SrAu3Ga4 (No. 123), (001) facet, top layer Sr, then Au by DFT-r2SCAN → vacuum work function 2.4 eV
Rh3Si4 (No. 62), (011) facet, top layer Si, then RhSi by DFT-r2SCAN → vacuum work function 4.8 eV
NiAs-type scandium monotelluride, (10-11) facet, top layer a half layer of Sc, then Te by r2SCAN+rVV10 → vacuum work function 2.7 eV
Ba7SrPd3 (No. 8), (110) facet, top layer Pd, then 2 Ba by r2SCAN+rVV10 → vacuum work function 2.9 eV
NaEu(C2O4)(SO3)·3H2O (No. 2), (110) facet, top layer O (out of OH2), then H, OS, O, 2 H (out of OH2) and H by r2SCAN+rVV10 → vacuum work function 5.3 eV
TaRuAs (No. 216), (100) facet, top layer a half layer of Ru, then TaAs by DFT-r2SCAN → vacuum work function 3.7 eV
SrPdCuAl (R3m), (0001) surface, ending in Cu over Al by DFT-r2SCAN → vacuum work function 4.5 eV
BaPdIn2 (Cmcm), (001) surface, ending in In over BaPd by DFT-r2SCAN → vacuum work function 3.8 eV
La2Pd3AlSi4 (P-4m2), (001) surface, ending in half a plane of La over Pd by DFT-r2SCAN → vacuum work function 1.8 eV
BaBi3 (No. 221), (100) facet, top layer a half layer of Bi, then BaBi by r2SCAN+rVV10 → vacuum work function 4.1 eV
Ti5TaC4 (C2/m), (001) surface, ending in Ti over C by DFT-r2SCAN → vacuum work function 3.6 eV
BaIrSn3 (I4mm), (101) surface, ending in half a plane of Ba over Sn and Sn by DFT-r2SCAN → vacuum work function 2.8 eV
YRuO3 (No. 62), (010) facet, top layer O, then Ru by DFT-r2SCAN → vacuum work function 5.1 eV
HgIn (R-3m), (10-11) surface, ending in In over Hg by DFT-r2SCAN → vacuum work function 3.9 eV
CaCu5-type NdPt5, (0001) facet, top layer NdPt2, then 3 Pt by DFT-r2SCAN → vacuum work function 4.7 eV
PrNi5 (No. 191), (10-11) facet, top layer PrNi2, then Ni by DFT-r2SCAN → vacuum work function 3.3 eV